DFT results

With DFT (PBEsol), we obtain for a neutral Ta vacancy (site 1 of 4) in Ta15Ru (Pm-3m) (32-atom cell, Ru-rich) (remark: doubtful) a defect formation energy of 3.60 eV. Calculations on a (1 1 0)-oriented surface of SiSn (I213) (H-passivated thin film, t = 10.1 Å) with DFT (PBEsol) yield an ionization energy of 4.34 eV. With TM, we obtain for a (1 0 0)-oriented surface of Sn2Te5 (C2/m) (5.8 Å thick film) (remark: doubtful: it includes the strain energy of another functional's geometry) a surface energy of 0.14 J/m2. With rev-vdW-DF2, we obtain for D019 SnTi3 (P63/mmc) a density of states within about 0.4 eV of the Fermi level of 1.266 states/eV per atom. Calculations on a silicon-for-antimony substitution in PdPt2Sb2 (R-3m) (1 in every 14 substituted) with DFT (r2SCAN) yield a substitution energy of -0.25 eV. Calculations on Cu2LuO4 (I41/a) with DFT (r2SCAN) yield a density of states within about 0.4 eV of the Fermi level of 0.245 states/eV per atom, a spin polarisation near the Fermi level of 88.50 % and a largest spin moment on one atom of 0.321 μB. With hybrid DFT (HSE06), we obtain for a (11-20)-oriented surface of C2Hf3S2Sc (P3m1) (8.4 Å thick film) (remark: doubtful: it includes the strain energy of another functional's geometry) a surface energy of 2.38 J/m2. Calculations on an atomically thin sheet of S3SeSn2 (P-1) (number of layers: 1) with HSE06+D3 yield a computed band gap of 2.12 eV. Calculations on an atomically thin sheet of Cl2Lu2Sn (P-3m1) (2-layer) with DFT-LDA yield a cleavage energy of 0.13 J/m2. With hybrid DFT (HSE06), we obtain for ScSe2Y (P4/mmm) a density of states within about 0.4 eV of the Fermi level of 0.510 states/eV per atom. With r2SCAN+SOC, we obtain for a neutral tin monovacancy (site 2 of 3) in InRh3Sn4Sr2 (P-4m2) (30-atom supercell) a density of states within about 0.4 eV of the Fermi level of 0.590 states/eV per atom. Calculations on a scandium-for-tantalum substitution in C4MoTaZr2 (P1) (1 in every 4 substituted) with PET-OMat-S (machine-learned potential) yield a substitution energy of -0.15 eV. With vdW-DF-cx, we obtain for a (1 1 0)-oriented surface of AlCuHfIr (F-43m) (4.4 Å thick film) a work function of 3.73 eV. With hybrid DFT (HSE06), we obtain for V4Co3Os (Im-3m) (remark: doubtful: it includes the strain energy of another functional's geometry) an energy of mixing from VCo and VOs in the Pm-3m structure of -44.86 meV/atom. With DFT (PBEsol), we obtain for a neutral yttrium monovacancy in Au6TiY (Pmm2) (32-atom supercell) a density of states within about 0.4 eV of the Fermi level of 0.558 states/eV per atom. With DFT (r2SCAN), we obtain for a (11-20)-oriented surface of AlInO3 (R3c) (5.1 Å thick film) an ionization energy of 6.62 eV. With HISS, we obtain for a (1 1 0)-oriented surface of In2Mg4N (I41/amd) (4.6 Å thick film) a density of states within about 0.2 eV of the Fermi level of 0.220 states/eV per atom. With SOGGA, we obtain for As substituting for N (next to 6 Ta) in Ta2WMoN4 (P3m1) (1 in 16) (remark: doubtful: it includes the strain energy of another functional's geometry) a substitution energy of 5.61 eV. Calculations on Bi substituting for In (site 3 of 3) in Pt3In2 (P63/mmc) (1 in 16) with BLYP yield a density of states within about 0.4 eV of the Fermi level of 0.253 states/eV per atom. Calculations on Al3Ga5N7P (Cm) with hybrid DFT (HSE06) yield a computed widest gap near the Fermi level of 0.925 eV and a computed gap between filled and empty levels of 0.925 eV. Calculations on a cadmium-for-mercury substitution (site 2 of 2) in Hg2MgTe6Zn3 (P3m1) (1 in every 8 substituted) with DFT (PBEsol) yield a substitution energy of -0.49 eV. Calculations on an iron-for-cobalt substitution in Co2Si2Y (I4/mmm) (10% Fe doping) with DFT (PBEsol) yield a density of states within about 0.4 eV of the Fermi level of 0.582 states/eV per atom. Calculations on a (1 1 0)-oriented surface of InIrO4 (I41md) (4.6 Å thick film) with DFT (r2SCAN) yield a mean distance to the nearest neighbour of 1.932 Å, a distance between the film's outermost nuclei of 4.370 Å and a shortest distance between two atoms of 1.842 Å. With DFT-LDA, we obtain for neutral interstitial boron in Al11Co (P-3m1) (supercell of 48 atoms, under cobalt-rich conditions) (remark: doubtful: it includes the strain energy of another functional's geometry) a defect formation energy of 0.84 eV. With PBEsol+DMFT, we obtain for CoHf2N2 (Fmmm) a largest lasting moment of a d shell in the paramagnet of 0.463 μB, a largest instantaneous moment of a d shell of 1.433 μB and a mass enhancement of the quasiparticles of 1.887. With r2SCAN+D4, we obtain for a (10-10)-oriented surface of BiNa3Sb2Sr3 (P-62m) (7.1 Å thick film) an ionization energy of 3.06 eV. Calculations on La substituting for Mo in 2H-MoS2 (P63/mmc) (1 in 8) with LDA+U (remark: doubtful) yield a net spin moment of the cell of 1.815 μB and a largest spin moment on one atom of 0.263 μB. Calculations on a cerium-for-thorium substitution in K2Se4SrTh (P2/m) (1 in every 4 substituted) with optB86b-vdW (remark: doubtful: it includes the strain energy of another functional's geometry) yield a substitution energy of 0.56 eV. Calculations on a silver-for-antimony substitution in Cu3SbSe4 (I-42m) (1 in every 4 substituted) with PBEsol+DMFT yield a largest lasting moment of a d shell in the paramagnet of 0.009 μB and a largest instantaneous moment of a d shell of 0.342 μB. With PET-OMat-S (machine-learned potential), we obtain for Co2Ni2PdPt5Cu6 (P1) a transverse speed of sound in a polycrystal of 2.143 km/s and an elastic Debye temperature of 303.9 K. With MACE-MPA-0+D3(BJ) (machine-learned potential), we obtain for Ca2Cs3H8Rb (Amm2) a bulk modulus of 24 GPa. Calculations on AuSn (Pnma) with DFT (r2SCAN) yield a lattice constant a of 8.604 Å, a lattice constant b of 3.656 Å, a lattice constant c of 5.596 Å, a density of 11.91 g/cm³, a mean distance to the nearest neighbour of 2.812 Å and a shortest distance between two atoms of 2.812 Å. When AuSn (δ, P63/mmc) is measured, the density is 11700 kg/m³, or 11.7 g/cm³.